First-principles data

Compound & Case & Method & Remark & Result \\
\hline
thermal ALD of Ir on Ir(211) from Ir(CH2CHCH2)(CO)3, then NH3 & doses: 10 Pa for 2 s then 100 Pa for 10 s, with 5 s purges & a mean-field microkinetic model on r2SCAN+rVV10//rev-vdW-DF2 (worse than guessing on published processes) & this model missed its lab check; every site acts as a step edge in the model; the precursor already loosens a ligand as it lands; the model has no sink for the precursor's carbon, so any that stays limits growth; unlimited, CVD-like growth from an endless supply of gas, with solid C favoured & net growth per cycle (GPC) of Ir at 300 °C 540 atoms/nm²; net growth per cycle (GPC) of Ir at 400 °C 380 atoms/nm² \\
thermal atomic layer deposition of IrSi on the silicon-terminated IrSi(011) surface (lattice parameters b < a < c) from Ir(CH$_2$CHCH$_2$)(CO)$_3$ followed by SiCl$_4$ and then H$_2$ & doses: 10 Pa for 2 s then 100 Pa for 10 s then 100 Pa for 10 s, with 5 s purges & a mean-field microkinetic model on rev-vdW-DF2 (worse than guessing on published processes) & this model missed its lab check; growth from the precursor alone may be false; the model has no sink for the precursor's carbon, so any that stays limits growth; no growth of IrSi; that may be false, as this functional puts deposition too far uphill & net growth per cycle (GPC) of Ir at 100 °C 0.00 atoms/nm²; net growth per cycle (GPC) of Si at 100 °C 0.00 atoms/nm² \\